Simulation summary

With PET-OMat-S (machine-learned potential), we obtain for SnBi (Fm-3m) a volume of 32.1 Å³/atom.
With GGA-PBEsol, we obtain for TiIrO₄ (Cmmm) (uniaxially strained by -2% along [001]) a longest distance from Ti to its first shell of neighbours of 1.976 Å and a mean transverse strain of 0.704 %.